binary-encounter-Bethe (BEB) theory on Hartree-Fock orbitals with an ωB97M-V threshold run on gaseous ZrF(OH), name: fluoro(hydroxo)zirconium (remark: not checked against measurements; its ionization threshold is unsure; Hartree-Fock's electronic state may differ from DFT's; a ground state's spin is unsure) finished: ionization rate constant K_iz for Maxwellian electrons at T_e = 2 eV = 9.6e-16 m³/s, ionization rate constant K_iz for Maxwellian electrons at T_e = 3 eV = 4.2e-15 m³/s, ionization rate constant K_iz for Maxwellian electrons at T_e = 5 eV = 1.7e-14 m³/s, ionization rate constant K_iz for Maxwellian electrons at T_e = 10 eV = 6.3e-14 m³/s
binary-encounter-Bethe (BEB) theory on Hartree-Fock orbitals with an ωB97M-V threshold run on gaseous SiMe3(OCH2CF3), name: trimethyl(2,2,2-trifluoroethoxy)silane (remark: not checked against measurements) finished: ionization rate constant K_iz for Maxwellian electrons at T_e = 2 eV = 1.9e-16 m³/s, ionization rate constant K_iz for Maxwellian electrons at T_e = 3 eV = 1.9e-15 m³/s, ionization rate constant K_iz for Maxwellian electrons at T_e = 5 eV = 1.6e-14 m³/s, ionization rate constant K_iz for Maxwellian electrons at T_e = 10 eV = 1e-13 m³/s
binary-encounter-Bethe (BEB) theory on Hartree-Fock orbitals with an ωB97M-V threshold run on gaseous TiF4(NH3), name: amminetetrafluorotitanium (remark: not checked against measurements; Hartree-Fock's electronic state may differ from DFT's) finished: ionization rate constant K_iz for Maxwellian electrons at T_e = 2 eV = 2.2e-17 m³/s, ionization rate constant K_iz for Maxwellian electrons at T_e = 3 eV = 3.5e-16 m³/s, ionization rate constant K_iz for Maxwellian electrons at T_e = 5 eV = 4.1e-15 m³/s, ionization rate constant K_iz for Maxwellian electrons at T_e = 10 eV = 3.5e-14 m³/s
binary-encounter-Bethe (BEB) theory on Hartree-Fock orbitals with an ωB97M-V threshold run on gaseous GaH, name: gallium monohydride (remark: not checked against measurements) finished: ionization rate constant K_iz for Maxwellian electrons at T_e = 2 eV = 4.6e-16 m³/s, ionization rate constant K_iz for Maxwellian electrons at T_e = 3 eV = 2.5e-15 m³/s, ionization rate constant K_iz for Maxwellian electrons at T_e = 5 eV = 1.1e-14 m³/s, ionization rate constant K_iz for Maxwellian electrons at T_e = 10 eV = 4.3e-14 m³/s
binary-encounter-Bethe (BEB) theory on Hartree-Fock orbitals with an ωB97M-V threshold run on gaseous AsCl2Br, name: bromodichloroarsine (remark: not checked against measurements) finished: ionization rate constant K_iz for Maxwellian electrons at T_e = 2 eV = 2.7e-16 m³/s, ionization rate constant K_iz for Maxwellian electrons at T_e = 3 eV = 2.5e-15 m³/s, ionization rate constant K_iz for Maxwellian electrons at T_e = 5 eV = 1.8e-14 m³/s, ionization rate constant K_iz for Maxwellian electrons at T_e = 10 eV = 9.5e-14 m³/s
binary-encounter-Bethe (BEB) theory on Hartree-Fock orbitals with an ωB97M-V threshold run on gaseous Sc(SH)2, name: bis(sulfanyl)scandium (remark: not checked against measurements; Hartree-Fock's electronic state may differ from DFT's) finished: ionization rate constant K_iz for Maxwellian electrons at T_e = 2 eV = 8.2e-16 m³/s, ionization rate constant K_iz for Maxwellian electrons at T_e = 3 eV = 5.1e-15 m³/s, ionization rate constant K_iz for Maxwellian electrons at T_e = 5 eV = 2.6e-14 m³/s, ionization rate constant K_iz for Maxwellian electrons at T_e = 10 eV = 1.1e-13 m³/s
binary-encounter-Bethe (BEB) theory on Hartree-Fock orbitals with an ωB97M-V threshold run on gaseous SiBr4, name: silicon tetrabromide (remark: not checked against measurements) finished: ionization rate constant K_iz for Maxwellian electrons at T_e = 2 eV = 4.3e-16 m³/s, ionization rate constant K_iz for Maxwellian electrons at T_e = 3 eV = 4e-15 m³/s, ionization rate constant K_iz for Maxwellian electrons at T_e = 5 eV = 2.7e-14 m³/s, ionization rate constant K_iz for Maxwellian electrons at T_e = 10 eV = 1.4e-13 m³/s
binary-encounter-Bethe (BEB) theory on Hartree-Fock orbitals with an ωB97M-V threshold run on gaseous MoCl(NH2), name: amidochloromolybdenum (remark: not checked against measurements; Hartree-Fock's electronic state may differ from DFT's) finished: ionization rate constant K_iz for Maxwellian electrons at T_e = 2 eV = 4.4e-16 m³/s, ionization rate constant K_iz for Maxwellian electrons at T_e = 3 eV = 3.1e-15 m³/s, ionization rate constant K_iz for Maxwellian electrons at T_e = 5 eV = 1.8e-14 m³/s, ionization rate constant K_iz for Maxwellian electrons at T_e = 10 eV = 8.4e-14 m³/s
binary-encounter-Bethe (BEB) theory on Hartree-Fock orbitals with an ωB97M-V threshold run on gaseous RuCpMe, name: (cyclopentadienyl)(methyl)ruthenium (remark: not checked against measurements; Hartree-Fock's electronic state may differ from DFT's) finished: ionization rate constant K_iz for Maxwellian electrons at T_e = 2 eV = 1.1e-15 m³/s, ionization rate constant K_iz for Maxwellian electrons at T_e = 3 eV = 6.5e-15 m³/s, ionization rate constant K_iz for Maxwellian electrons at T_e = 5 eV = 3.4e-14 m³/s, ionization rate constant K_iz for Maxwellian electrons at T_e = 10 eV = 1.5e-13 m³/s
binary-encounter-Bethe (BEB) theory on Hartree-Fock orbitals with an ωB97M-V threshold run on gaseous AlMe2(iBu), name: isobutyldimethylaluminium (remark: not checked against measurements) finished: ionization rate constant K_iz for Maxwellian electrons at T_e = 2 eV = 4.3e-16 m³/s, ionization rate constant K_iz for Maxwellian electrons at T_e = 3 eV = 3.6e-15 m³/s, ionization rate constant K_iz for Maxwellian electrons at T_e = 5 eV = 2.5e-14 m³/s, ionization rate constant K_iz for Maxwellian electrons at T_e = 10 eV = 1.4e-13 m³/s
binary-encounter-Bethe (BEB) theory on Hartree-Fock orbitals with an ωB97M-V threshold run on gaseous Ru(CO)3(NH3), name: amminetricarbonylruthenium (remark: not checked against measurements; Hartree-Fock's electronic state may differ from DFT's) finished: ionization rate constant K_iz for Maxwellian electrons at T_e = 2 eV = 1.1e-15 m³/s, ionization rate constant K_iz for Maxwellian electrons at T_e = 3 eV = 5.9e-15 m³/s, ionization rate constant K_iz for Maxwellian electrons at T_e = 5 eV = 2.7e-14 m³/s, ionization rate constant K_iz for Maxwellian electrons at T_e = 10 eV = 1.2e-13 m³/s
binary-encounter-Bethe (BEB) theory on Hartree-Fock orbitals with an ωB97M-V threshold run on gaseous IrOCl2, name: dichlorooxoiridium (remark: not checked against measurements; its ionization threshold is unsure; Hartree-Fock's electronic state may differ from DFT's) finished: ionization rate constant K_iz for Maxwellian electrons at T_e = 2 eV = 1.4e-16 m³/s, ionization rate constant K_iz for Maxwellian electrons at T_e = 3 eV = 1.5e-15 m³/s, ionization rate constant K_iz for Maxwellian electrons at T_e = 5 eV = 1.2e-14 m³/s, ionization rate constant K_iz for Maxwellian electrons at T_e = 10 eV = 7e-14 m³/s